{"formula": "AgAuMgSr", "sg": "R3m", "case": "Hf-on-Sr substitution (Hf_Sr), sublattice concentration 1/13", "xc": "PET-MAD-S 1.6 (machine-learned potential)", "substitutional energy [eV]": 1.71}
{"formula": "AlZr2Sc", "sg": "P4/mmm", "case": "Hf-on-Zr substitution (Hf_Zr), sublattice concentration 1/16", "xc": "SG4", "remark": "doubtful: it includes the strain energy of another functional's geometry", "substitutional energy [eV]": 0.14}
{"formula": "RbInMo2O8", "sg": "P-3m1", "case": "N substituting for O (1-fold site), 1 in 24", "xc": "GGA-PBEsol", "substitutional energy [eV]": 5.34}
{"formula": "Bi2CuCa", "sg": "P4/nmm", "case": "Sb-on-Bi substitution (Sb_Bi) (8-fold site), sublattice concentration 1/16", "xc": "r2SCAN+SOC", "remark": "doubtful: it includes the strain energy of another functional's geometry", "substitutional energy [eV]": -0.13}
{"formula": "Sn3Ge2S2Se8", "sg": "P-3m1", "case": "P substituting for S, 1 in 6", "xc": "optB86b-vdW", "remark": "doubtful: it includes the strain energy of another functional's geometry", "substitutional energy [eV]": 1.93}
{"formula": "SbTe", "sg": "P-3m1", "case": "Li-on-Sb substitution (Li_Sb) (site 2 of 3), sublattice concentration 1/24", "xc": "r²SCAN", "remark": "doubtful: it includes the strain energy of another functional's geometry", "substitutional energy [eV]": -1.40}
{"formula": "C11b PdTi2", "case": "Zr-on-Ti substitution (Zr_Ti), sublattice concentration 1/18", "xc": "r2SCAN+rVV10", "substitutional energy [eV]": 0.21}
{"formula": "Y4C2Te", "sg": "P21/m", "case": "P substituting for Te, 1 in 4", "xc": "r2SCAN+SOC", "remark": "doubtful: it includes the strain energy of another functional's geometry", "substitutional energy [eV]": -0.21}
{"formula": "Fe5Si3", "sg": "P63/mcm", "case": "Al substituting for Fe (15-fold site), 1 in 20", "xc": "r2SCAN+rVV10", "substitutional energy [eV]": 0.26}
{"formula": "MoWTaP3", "sg": "R3", "case": "Cr-on-W substitution (Cr_W), sublattice concentration 1/4", "xc": "GGA-PBEsol", "substitutional energy [eV]": 0.16}
{"formula": "Pb4Mg3S3Se4", "sg": "Cm", "case": "Sb-on-Se substitution (Sb_Se) (site 4 of 4), sublattice concentration 1/12", "xc": "GGA-PBEsol", "substitutional energy [eV]": 2.21}
{"formula": "C", "sg": "Fd-3m", "case": "Cl at a substitutional site (Cl_C), sublattice concentration 1/54", "xc": "WC", "remark": "doubtful: it includes the strain energy of another functional's geometry", "substitutional energy [eV]": 14.59}
{"formula": "HfCuTlS3", "sg": "Cmcm", "case": "Br-on-S substitution (Br_S) (3-fold site), sublattice concentration 1/18", "xc": "DFT-LDA", "remark": "doubtful: it includes the strain energy of another functional's geometry", "substitutional energy [eV]": 0.49}
{"formula": "Ga2Ru2YC", "sg": "P4/mmm", "case": "Ag-on-Ru substitution (Ag_Ru), sublattice concentration 1/8", "xc": "GGA-PBEsol", "substitutional energy [eV]": 2.54}
{"formula": "high-pressure clinoenstatite (MgSiO3)", "case": "Ga-on-Mg substitution (Ga_Mg) (site 1 of 2), sublattice concentration 1/12", "xc": "r²SCAN", "substitutional energy [eV]": 5.29}
{"formula": "Na2Ga2GeSe6", "sg": "Fdd2", "case": "In substituting for Ge, 1 in 4", "xc": "PET-OMat-S (machine-learned potential)", "substitutional energy [eV]": 0.01}